{"formula": "Pb2ZrTiO6", "sg": "R3m", "case": "interstitial Ar", "xc": "HSE06", "remark": "the guest may have taken a host atom's site; this charge state isn't settled", "r_min(Ar–Pb), charge state q = +2 [Å]": 2.72}